According to HSE06, trigonal Hg(ClO₄)₂·6H₂O (P3̄m1) has a theoretical VBM–CBM gap of 5.64 eV.
According to HSE06, CaZnO2 (P3121) has a theoretical VBM–CBM gap of 4.05 eV.